Computed values

compound & space group & method & ΔE$_{f}$ [eV atom⁻¹] \\
\hline
LaNiGa7 & Cmcm & DFT-r2SCAN & -0.41 \\